Computed values

ScPb3S4 (Pm-3m, No. 221) | vdW-DF-cx (remark: doubtful: it includes the strain energy of another functional's geometry) | alloy formation enthalpy from the Fm-3m parent compounds ScS and PbS: 207.6 meV atom⁻¹